Computed values

When Sr3Zn2P4 (C2/m) (for T = 300 K) is calculated with DFT (r2SCAN), the median mean free path (MFP) of heat-conducting phonons is 31 nm, the κ-weighted median phonon speed is 2.6 km s⁻¹ and the τ_median of heat-conducting phonons is 10 ps. We ran DFT (r2SCAN) on SrAlTaO5 (C2/c) (for T = 300 K) and found that its median mean free path (MFP) of heat-conducting phonons is 20 nm, its κ-weighted median phonon speed is 3.1 km s⁻¹ and its τ_median of heat-conducting phonons is 5.9 ps. When β-BaV2(P2O7)2 (for T = 300 K) is calculated with r²SCAN+U, the median mean free path (MFP) of heat-conducting phonons is 14 nm, the κ-weighted median phonon speed is 2.7 km s⁻¹ and the τ_median of heat-conducting phonons is 5.7 ps. When SrAl2P2 (P63/mmc) (for T = 300 K) is calculated with DFT (r2SCAN), the median mean free path (MFP) of heat-conducting phonons is 57 nm, the κ-weighted median phonon speed is 3.2 km s⁻¹ and the τ_median of heat-conducting phonons is 17 ps. We ran DFT (r2SCAN) on D019 trititanium aluminide (for T = 300 K) and found that its median mean free path (MFP) of heat-conducting phonons is 31 nm, its κ-weighted median phonon speed is 3.6 km s⁻¹ and its τ_median of heat-conducting phonons is 9.3 ps. When calcium orthotellurate (Ca3TeO6) (R-3) (for T = 600 K) is calculated with DFT (r2SCAN), the median mean free path (MFP) of heat-conducting phonons is 27 nm, the κ-weighted median phonon speed is 3.3 km s⁻¹ and the τ_median of heat-conducting phonons is 7.2 ps. We ran DFT (r2SCAN) on MgTiIrGa (F-43m) (for T = 300 K) and found that its median mean free path (MFP) of heat-conducting phonons is 26 nm, its κ-weighted median phonon speed is 2.5 km s⁻¹ and its τ_median of heat-conducting phonons is 10 ps. When holmium(III) selenide (Ho2Se3) (Fddd) (for T = 600 K) is calculated with r²SCAN+rVV10, the median mean free path (MFP) of heat-conducting phonons is 29 nm, the κ-weighted median phonon speed is 1.8 km s⁻¹ and the τ_median of heat-conducting phonons is 13 ps.